First-principles data

| compound | system | method | remark | result |
|---|---|---|---|---|
| Cd-substituted wurtzite ZnO (8.33% cation-site substitution) | (0001) film at -2% biaxial strain, one quasi-random Zn44Cd4O48 cell, uniform polarization reversal through the layered hexagonal structure | PBEsol | the same calculation in r2SCAN+rVV10 missed its lab check; real films switch at far lower fields | intrinsic coercive field from the path's steepest slope (forward) 39.2 MV/cm; intrinsic coercive field from the path's steepest slope (backward) 39.0 MV/cm |
| bare Rh(111) | N atom (in C2H6N; bonded to 2 C, and to 2 Rh of the surface) of the adsorbed product of the step SiMe3(NMe2) → SiMe3* + NMe2*, coverage 1.01 per nm² | r2SCAN on r2SCAN+rVV10 geometries | the product may have lower forms | Bader charge of N (ground state) -1.02 e; Bader charge of N (with the core hole, counting its charge) -1.10 e; adsorbate's gain of Bader electrons with the core hole (which overstates the charge transfer) 0.77 |
| CCF(ads) → CF(ads) + C(ads) on Ir(100) | - | RPBE//rev-vdW-DF2 | not checked against measurements | reaction energy (each species adsorbed separately) -0.77 eV |
| amorphous In-Ga-Zn oxide (In:Ga:Zn = 2:3:1) | O atom (bonded to 2 In and 1 Ga at 1.88 to 2.18 Å), defect-free, quenched sample 3 | r2SCAN | such values missed their lab check; a learned potential made the glass | quadrupole coupling C_Q of ¹⁷O 3.58 MHz; field-gradient asymmetry η 0.71 |
| uptake of one C₄H₆O₅ by [Ge(OH)₅]⁻ in water, releasing 2 H₂O and forming [Ge(C₄H₄O₅)(OH)₃]⁻ | ligand, in any protonation state: L-malate | r2SCAN-D4/SMD//B3LYP-D4 with 12 explicit outer waters | not checked against measurements, and ωB97M-V/SMD's mean absolute error on binding constants is 2.5 log units | log10 of the equilibrium constant at 25 °C 6.0 |
| amorphous InZnO_x (In/Zn = 5/1) | O atom (bonded to 2 In and 2 Zn; 3.63 Å from the defect) at interstitial H (charge +1; as a hydroxyl; nearest metals In at 2.6 Å, In at 2.7 Å, In at 2.8 Å, In at 2.9 Å and In at 3.1 Å) | HSE06 on r2SCAN geometries | such values missed their lab check; a learned potential made the glass | quadrupole coupling C_Q of ¹⁷O 2.24 MHz |
| the reaction Hf(NH2)Br3* → Hf(NH)Br3* + H* on Hf/N-terminated HfN(100) | - | rev-vdW-DF2 | this method puts whole depositions too far uphill | reaction energy (each species adsorbed separately) -0.25 eV |
| cleavage of Si₂Cl₆* to 2 SiCl₃* on Si-terminated Mo₃Si(110) at 3.0 N(CH₃)₂ nm⁻² precoverage | 1.35 nm² cell | r2SCAN+rVV10//rev-vdW-DF2 | the same calculation in rev-vdW-DF2 missed its lab check on clean surfaces' barriers; the layer rearranges into a higher form than its reference, and a lower one may exist; no saddle was found on the path | energy of the proposed path's top above the adsorbed reactant 1.33 eV; energy of the proposed path's top relative to the gas-phase reactant 0.83 eV |